Simulation summary

[r²SCAN+U] Rb4PuF10 (#12): volume = 20 Å^3/atom
[r²SCAN] Hf4SnAsN2 (#187): N(EF) with SOC = 0.27 per eV per atom